Formula, Symmetry, Method, Result
orthorhombic YRh2Bi2, Pmmn, DFT-r2SCAN, interband ε2 (3 eV) 12; interband ε2 (5 eV) 10
orthorhombic MoCrCo, Imma, DFT-r2SCAN, interband ε2 (3 eV) 29; interband ε2 (5 eV) 11
rhombohedral NbNi4Al3, R-3m, DFT-r2SCAN, interband ε2 (0.5 eV) 48; interband ε2 (0.75 eV) 39; interband ε2 (1 eV) 24; interband ε2 (1.25 eV) 27; interband ε2 (1.5 eV) 26; interband ε2 (2 eV) 19
tetragonal SrRhGa3, I4mm, DFT-r2SCAN, interband ε2 (0.5 eV) 58; interband ε2 (0.75 eV) 40; interband ε2 (1 eV) 45; interband ε2 (1.25 eV) 44; interband ε2 (1.5 eV) 30; interband ε2 (2 eV) 12
monoclinic Sc3Mg7, C2/m, DFT-r2SCAN, interband ε2 (3 eV) 8.3; interband ε2 (5 eV) 5.0
hexagonal Sc2CS, P6_3/mmc, DFT-r2SCAN, interband ε2 (3 eV) 7.6; interband ε2 (5 eV) 7.8
hexagonal CaLaPd4Sn2, P-6m2, DFT-r2SCAN, interband ε2 (0.5 eV) 33; interband ε2 (0.75 eV) 15; interband ε2 (1 eV) 9.2; interband ε2 (1.25 eV) 8.0; interband ε2 (1.5 eV) 8.8; interband ε2 (2 eV) 7.2
monoclinic Au8Al2Sn, C2/m, DFT-r2SCAN, interband ε2 (3 eV) 7.9; interband ε2 (5 eV) 4.7